Simulation summary

orthorhombic Pmc2₁ MgZnO2 with Ce at 2.6×10²¹ cm⁻³ on 12.5% of Mg sites, ordered alloy, periodic array of neutral dopants, at the undoped r2SCAN lattice, no spin-orbit coupling | LAK on r2SCAN geometries (remark: not checked against measurements) | mean energy of the minority-spin Ce f level in the conduction band (above the valence band edge) 6.30 eV | bottom of the minority-spin Ce f level in the conduction band (above the valence band edge) 5.24 eV | top of the minority-spin Ce f level in the conduction band (above the valence band edge) 8.93 eV | filling of the minority-spin Ce f level in the conduction band 0.0 % | share on Ce of the minority-spin Ce f level in the conduction band 75 %